Computed values

rearranged form of amorphous HfO2 with F, then modified (O replaced by 2 F: 0.8 per nm²), recoil ejection of HfF from the surface, kick along the outward normal to the group HfF as a whole, which has 2 Hf-O and 5 Hf-F bonds to the surface and whose Hf lies 1.77 Å below the highest atom, 1.19 nm² cell at 0 K, one trajectory after a recoil of 16.41 eV | r2SCAN molecular dynamics (remark: may be off, as the trajectory didn't conserve energy well; a learned potential made the glass) | potential energy gained by the system at time 136.73 fs: 9.05 eV | potential energy gained by the system at time 163.44 fs: 8.61 eV | potential energy gained by the system at time 189.04 fs: 8.70 eV | potential energy gained by the system at time 213.04 fs: 9.09 eV
initially bare amorphous InGaZnO4, then modified (added HCl: 12.0 per nm²), recoil ejection of Ga(OH2) from the surface, kick along the outward normal to the group Ga(OH2) as a whole, which has 4 Ga-O bonds to the surface and whose Ga lies 6.90 Å below the highest atom, 1.16 nm² cell at 0 K, one trajectory after a recoil of 20.41 eV | r2SCAN molecular dynamics (remark: may be off, as the trajectory didn't conserve energy well; a learned potential made the glass) | potential energy gained by the system at time 194.66 fs: 9.19 eV | potential energy gained by the system at time 209.63 fs: 9.19 eV | potential energy gained by the system at time 227.03 fs: 9.32 eV | potential energy gained by the system at time 244.05 fs: 9.44 eV | potential energy gained by the system at time 261.06 fs: 9.20 eV
single layer of MoS₂, one impact of a neutral 25 eV Xe atom, incident along the normal, aimed at a point 0.1 Å from the highest Mo atom, on a line that passes 1.77 Å from S at the top and 1.80 Å from S at the top, slab at 0 K, depths below the host's highest atom, negative above it | r2SCAN molecular dynamics (remark: one trajectory, not a mean) | potential energy gained by the system at time 111.6 fs: 18.98 eV | potential energy gained by the system at time 196.6 fs: 18.57 eV | potential energy gained by the system at time 230.5 fs: 14.51 eV | potential energy gained by the system at time 255.4 fs: 12.84 eV | potential energy gained by the system at time 303.7 fs: 12.90 eV | potential energy gained by the system at time 346.1 fs: 11.53 eV
(100)-oriented Si slab with a 2×1 reconstruction and every dimer atom singly terminated by H, one impact of a neutral 50 eV Ar atom, incident at 55° from the normal, on a line that passes 1.74 Å from H 1.4 Å above the top and 0.54 Å from H 1.4 Å above the top, slab at 0 K, depths below the host's highest atom, negative above it | r2SCAN molecular dynamics (remark: one trajectory, not a mean) | potential energy gained by the system at time 0.8 fs: 0.00 eV | potential energy gained by the system at time 5 fs: 0.06 eV | potential energy gained by the system at time 9.2 fs: 0.31 eV | potential energy gained by the system at time 13.4 fs: 0.71 eV | potential energy gained by the system at time 17.6 fs: 0.78 eV | potential energy gained by the system at time 21.9 fs: 0.77 eV
monolayer of WS2, one impact of a neutral 15 eV Ar atom, incident along the normal, aimed at a point 0.1 Å from the middle of the widest gap between the top atoms, on a line that passes 1.73 Å from S at the top and 1.87 Å from S at the top, slab at 0 K, depths below the host's highest atom, negative above it | r2SCAN molecular dynamics (remark: one trajectory, not a mean) | potential energy gained by the system at time 1.3 fs: -0.02 eV | potential energy gained by the system at time 8.9 fs: 0.14 eV | potential energy gained by the system at time 16.7 fs: 1.15 eV | potential energy gained by the system at time 25 fs: 4.47 eV | potential energy gained by the system at time 33.3 fs: 8.64 eV | potential energy gained by the system at time 39.1 fs: 10.53 eV
α-quartz SiO2(0001) with 9.7 geminal silanols per nm², after 6.3 exchanges per nm² of OH for F, one impact of a neutral 50 eV Ar atom, incident along the normal, on a line that passes 0.42 Å from F at the top and 1.70 Å from H 0.1 Å below the top, slab at 0 K, depths below the host's highest atom, negative above it | r2SCAN molecular dynamics (remark: the total energy wasn't well conserved; one trajectory, not a mean) | potential energy gained by the system at time 250.8 fs: 18.21 eV | potential energy gained by the system at time 454.1 fs: 11.19 eV
clean MgO(100), one impact of a neutral 35 eV Ar atom, incident along the normal, aimed at a point 0.1 Å from the middle of the widest gap between the top atoms, on a line that passes 1.40 Å from O at the top and 1.45 Å from Mg at the top, slab at 0 K, depths below the host's highest atom, negative above it | r2SCAN molecular dynamics (remark: the total energy wasn't well conserved; one trajectory, not a mean) | potential energy gained by the system at time 30.1 fs: 15.10 eV | potential energy gained by the system at time 44.3 fs: 20.25 eV | potential energy gained by the system at time 125 fs: 21.97 eV | potential energy gained by the system at time 152.3 fs: 16.60 eV | potential energy gained by the system at time 186 fs: 14.73 eV | potential energy gained by the system at time 207.9 fs: 12.05 eV
clean AlN(10-10), recoil ejection of Al from the surface, kick 50° from the outward normal at a random open azimuth to the Al atom, which has 3 Al-N bonds to the surface and lies 0.21 Å below the highest atom, 0.93 nm² cell at 0 K, one trajectory after a recoil of 22.91 eV | r2SCAN molecular dynamics | potential energy gained by the system at time 58.77 fs: 11.07 eV | potential energy gained by the system at time 75.92 fs: 12.11 eV | potential energy gained by the system at time 96.04 fs: 12.47 eV